formula & symmetry & system & theory & remark & result \\
\hline
SiHF(ads) on Rh(111) & - & - & RPBE//rev-vdW-DF2 & the same calculation in rev-vdW-DF2 missed its lab check & formation energy (against HF(g), SiH4(g) and H2(g)) -2.12 eV \\
V_O with 2 added H near the a-Al₂O₃/a-In₃GaZn₂O₈ interface & - & 0.4 angstroms inside the In₃GaZn₂O₈ (amorphous) from interface 1 & r²SCAN & one site in one model; a lower structure may be missing; the passivant doesn't stay bonded at the defect; not checked against measurements & passivation reaction energy (negative if exothermic) exchanging atoms with H2 molecules (Fermi level at mid-gap of amorphous In3GaZn2O8) -2.22 eV \\
gas-phase reaction Hf(OH) → Hf + OH & - & - & PBE0-D3(BJ) & spin-orbit coupling is treated only roughly & Hf-O distance to the leaving ligand in the reactant 1.857 Å; total Wiberg-Mayer bond order to the leaving ligand 1.29; relaxed force constant of the bond that breaks 495 N/m; Bader charge on the leaving ligand in the reactant -0.66 e; electronic dissociation energy to unrelaxed fragments 545 kJ/mol \\
CH2CCHCH adsorbed on Ir(111) & - & - & rev-vdW-DF2 & - & shortest bond from adsorbate C to surface Ir 2.00 Å; longest C-H bond length within the adsorbate 1.10 Å; longest C-C bond length within the adsorbate 1.46 Å \\
the gas-phase dissociation Co(EtCp)2⁺ → Co(EtCp)⁺ + EtCp & - & - & ωB97M-V//ωB97X-D3(BJ) & not checked against measurements; the double hybrid and the other functionals disagree & dissociation energy at 0 K 4.85 eV \\
reaction HfNBr* + H* → HfN* + HBr* on Hf/N-terminated HfN(100) & - & - & optB88-vdW//rev-vdW-DF2 & the same calculation in rev-vdW-DF2 missed its lab check; the program warned about an electronic state; freeing the products takes more than this barrier; only an estimate, as no saddle converged; a reactant or product has no intact minimum & activation barrier from the separately adsorbed reactants 3.20 eV \\
single Ni atom on S-deficient freestanding monolayer 1H-WS₂, two neighbouring S atoms removed from the top surface & - & relaxed adsorption geometry, approach from above & r²SCAN+rVV10 & this method missed its lab check & height above the sheet's mid-plane 1.69 Å \\
the gas-phase dissociative electron attachment e⁻ + InHMeCl → InMeCl⁻ + H & - & - & CCSD(T)//ωB97X-D3(BJ) & not checked against measurements & thermochemical threshold energy at 0 K 0.74 eV \\
iPrOH adsorbed on bare α-MoO3(010) & - & undissociated, 0.77 molecules/nm² & r²SCAN+rVV10 & - & deformation energy of the surface 0.05 eV; deformation energy of the adsorbate 0.02 eV; interaction energy of the deformed adsorbate and surface -0.57 eV; nonlocal dispersion term of the adsorption energy -0.26 eV \\
solid Zn2(C10H24N3O)2(Me)2 (C10H24N3O has SMILES CN(C)CC([O-])(CN(C)C)CN(C)C) & - & molecular crystal, sp. gr. P21/c, Z(primitive) = 2 & r²SCAN-D4//rev-vdW-DF2 & the same calculation in rev-vdW-DF2 missed its lab check on differences between like compounds; melting and decomposition are ignored; this method overstates metal-organics' vapor pressures, on average over tenfold & log10 of the vapor pressure in Pa (25 °C) -5.9; log10 of the vapor pressure in Pa (125 °C) 0.5; log10 of the vapor pressure in Pa (175 °C) 2.6; log10 of the vapor pressure in Pa (225 °C) 4.3; sublimation temperature at a vapor pressure of 1 Torr 435 K \\
polar o-phase (Pca21) Hf₀.₅Zr₀.₅O₂ (100) film with 6 layers of metal ions and vacuum on both sides & - & polar axis c, Hf and Zr in alternate planes, 1×2 cell, bare, doped with 1 Ge for Hf per 51 Å² cell, dopants in the middle layers & r²SCAN+rVV10 & not checked against measurements; includes the doped film's leaving its phase; its sign can depend on which middle layer the dopants took & change on doping in the vacuum-level step (face with the higher vacuum level before doping minus face with the lower vacuum level before doping) -0.13 eV \\
face-centered cubic Ag & - & at the r2SCAN equilibrium geometry & r²SCAN + Boltzmann transport with a constant mean free path & this method missed its lab check & ordinary weak-field Hall coefficient at 295 K (negative if electron-like) -0.716 ×10⁻¹⁰ m³/C \\
the reactant complex of the gas-phase oxidative addition RhCp + CH3OH → RhH(CH3O)Cp & - & triplet & PBE0-D3(BJ)//ωB97X-D3(BJ) & not checked against measurements & enthalpy at 298 K relative to the separated reactants -63.3 kJ/mol \\
amorphous mixed oxide of indium, gallium and zinc in the atomic proportions 1:4:1 & - & O atom (of a hydroxyl; neighbours Ga at 1.86 Å (which has 4 O), In at 2.11 Å (5 O); H at 0.994 Å; 0.99 Å from the defect) at interstitial H (charge -1; as a hydroxyl; nearest metals Ga at 2.4 Å, In at 2.4 Å, Ga at 2.6 Å, Ga at 2.7 Å and Ga at 3.3 Å) & LAK ΔSCF on r²SCAN geometries & a learned potential made the glass; metals trap two of the electrons, and in HSE06 such forms are almost never as stable as charge +1; includes a lasting rearrangement of the glass; without the cell's charged background, about 0.2 eV higher per unit of positive charge & core-level O 1s binding-energy shift (relative to its element's mean in the defect-free film) 1.49 eV \\
zinc-blende InP & F-43m & Nb on In's site, neutral, 2 unpaired electrons, 1e20 defects/cm³ & PBEsol (partly with r²SCAN force constants) + T-matrix and Boltzmann transport & the same calculation in r2SCAN missed its lab check; leaves out scattering by the defect's spin or reorientation; from a small supercell, whose images affect the defect strongly & lattice thermal conductivity at 300 K (free paths limited by boundaries to 20 nm) 3.89 W/(m K); lattice thermal conductivity at 300 K (free paths limited by boundaries to 100 nm) 8.77 W/(m K); lattice thermal conductivity at 300 K (free paths limited by boundaries to 1000 nm) 18.2 W/(m K) \\
zinc-blende GaAs & #216 & substitutional Si impurity at the Ga site next to a substitutional Si impurity at the As site, charge 0, C3v symmetry, local vibrational mode: the 2nd highest of 4, 2-fold degenerate & PBEsol at r²SCAN's lattice & - & harmonic wavenumber (64-site cell, one k-point) 384 cm-1 \\
GeSi₃ & #115 & interstitial Cu, alloy with ordered site occupancies & HSE & a lower state may be missing; this method missed its lab check & highest stable charge 1 e; lowest stable charge 0.00 e \\
antipolar orthorhombic (Pbca) HfO2 with Ni on 6.25% of the cation sites and compensating vacancies on 3.12% of the O sites & - & stress-free, one quasi-random Hf30Ni2O62 cell & HSE06 on r²SCAN+rVV10 geometries & not checked against measurements & computed band gap (counting any defect levels) 4.43 eV \\
amorphous mixed oxide of indium, gallium and zinc in the atomic proportions 2:1:3 & - & O vacancy (charge +1; the missing O was bonded to 2 In and 2 Zn; nearest metals In at 1.9 Å, Zn at 2.1 Å, In at 2.4 Å, Zn at 2.5 Å and Zn at 3.5 Å) & r²SCAN & not checked against measurements; a learned potential made the glass; this form is never the stable one in HSE06 & standard deviation of the whole ESR pattern from In, Ga and H hyperfine splittings 311.9 mT; standard deviation of the whole ESR pattern from In, Ga and H hyperfine splittings (without the nucleus that adds most) 9.5 mT; participation ratio of the spin (as a share of a cell of about 160 atoms) 0.052 \\
gaseous Ti(NEtMe)3⁻ & - & triplet, anion of: tris(ethylmethylamido)titanium & r²SCAN-D4//ωB97X-D3(BJ) & the singlet is spin-contaminated, so the true gap is probably about twice this & electronic energy of the singlet relative to the triplet 0.15 eV \\
•Si≡Si3 defect near the HfO₂/Si(001) interface & - & 0.6 Å into the Si from interface 1, the upper (001) face of Si against HfO2, total charge 0, reaction: Si• + H2O → Si-OH + H & HSE06 + transition-state theory with a kT/h prefactor & one path at one site in one model; the released atom ends up bonded, not free; an end point may not be fully relaxed; more than one step, with one saddle converged; not checked against measurements & log10 of the zero-point-corrected forward rate per second (at 125 °C) -3.5; log10 of the zero-point-corrected forward rate per second (at 400 °C) 3.4; log10 of the zero-point-corrected reverse rate per second (at 125 °C) -0.8; log10 of the zero-point-corrected reverse rate per second (at 400 °C) 5.0 \\
wurtzite GaN & P63mc & interstitial Na, with the pure elements as reservoirs & r²SCAN with HSE06 band edges & a lower state may be missing; not checked against measurements & formation energy with Fermi level in mid gap 2.85 eV; most stable charge with Fermi level in mid gap 1 e \\
Ta in place of one Si atom in the top plane of the Ru/Si-terminated CsCl-type RuSi(110) surface & - & - & rev-vdW-DF2 & this method missed its lab check on pure metals & substitution energy (Ta taken from solid Ta, Si returned to solid Si) 0.52 eV; segregation energy (from the like site 4.2 Å deep, negative if this site is favored) 0.12 eV \\
the aqueous conversion of [Fe(CN)2(H2O)4] (octahedral, quintet, ligand bound by 2 C) to [Fe(CN)2(H2O)3] (trigonal bipyramidal, quintet, ligand bound by 2 C) & - & balanced by liquid water; ligand, in any protonation state: cyanide & ωB97M-V/SMD//B3LYP-D4 with no outer waters & not checked against measurements & standard Gibbs energy change at 25 °C -2.3 kJ/mol \\
MgO & Fm-3m & N on O's site, charge 0, spin 1/2, about D3d symmetry, nucleus: O with 6 Mg at 2.10 Å, 5.94 Å from the atom with the most spin, mean of 6 alike & HSE & - & principal ¹⁷O hyperfine value (smallest in size) -0.01 MHz; principal ¹⁷O hyperfine value (middle in size) 0.02 MHz; principal ¹⁷O hyperfine value (largest in size) -0.68 MHz; core-polarization part of the isotropic ¹⁷O hyperfine coupling 0.15 MHz \\
[CoF₄(H₂O)₂]⁻ + F⁻ = [CoF₅(H₂O)]²⁻ + H₂O (aqueous) & - & - & DLPNO-CCSD(T)/CBS//B3LYP-D4 plus ωB97M-V/SMD solvation with no outer waters & the same calculation in ωB97M-V/SMD missed its lab check; the method's mean absolute error on like measurements is 9.5 log units; a species may have a lower form & log10 of the binding constant at 25 °C 8.7 \\
pristine W(110) & - & surface W atom (bonded to 10 W, and to N of the adsorbate; level with the adsorbate-free surface's top heavy atom) beside reacted N2O (split into N2 (on W) and O (on W)), surface concentration Γ = 0.88 nm⁻² & r²SCAN ΔSCF on r²SCAN+rVV10 geometries & its lab check passed, but had no case like this; other products may be lower & core-level W 4f7/2 binding energy (from the Fermi level, calibrated to one measured line) 31.46 eV; core-level W 4f7/2 binding-energy shift (relative to the substrate's own line) 0.06 eV; initial-state part of the W 4f7/2 shift (relative to the substrate's own line) 0.20 eV; final-state (screening) part of the W 4f7/2 shift (relative to the substrate's own line) -0.14 eV \\
unimolecular decomposition CHBrI₂⁻ → Br⁻ + CHI₂ in vacuum & - & - & ωB97M-V//ωB97X-D3(BJ) & not checked against measurements & dissociation energy at 0 K 0.63 eV \\
gas-phase reaction SiHCl₃ + CH₃OH → SiHCl₂OCH₃ + HCl & - & - & ωB97X-D3(BJ) & - & Si-O distance (new bond in the first product) 1.62 Å; Si-O Mayer bond order (new bond in the first product) 1.26; Hirshfeld charge on the Si in the first product 0.41 e; H-Cl distance (new bond in the second product) 1.28 Å; H-Cl Mayer bond order (new bond in the second product) 0.99 \\
GaEt3 adsorbed on Si(100)-(2×1), with one F on each dimer atom & - & coverage 0.85 per nm², intact & r²SCAN+rVV10 & at best metastable, as a reacted form is lower in r2SCAN+rVV10 & net Bader charge on the adsorbate 0.06 e; vacuum level shift on adsorption -0.20 eV \\
SiO₂ (amorphous, dried, strained and exposed Si sites, 1.4 free OH/nm²) & - & gain peak (mostly the umbrella of CH3 bonded to Si) in the infrared difference spectrum (after less before, reacting groups only, field normal to the surface, 20 cm-1 line width) of the step O-H* + SiMe3(NMe2) → O-SiMe3* + HNMe2, computational cell 1.5 nm² in area & r²SCAN+rVV10 & not checked against measurements; one small patch, and a learned potential made the glass; the product may have lower forms & infrared intensity gained (per cell, as that of one line of the same height) 24 km/mol \\
reaction Fe(CO)₄(OH₂)(g) + e⁻ → Fe(CO)₄⁻(g) + H₂O⁺(g) + e⁻ & - & - & B2GP-PLYP-D3(BJ)//ωB97X-D3(BJ) & not checked against measurements; the double hybrid and the other functionals disagree; spin-contaminated & thermochemical threshold energy at 0 K 11.93 eV \\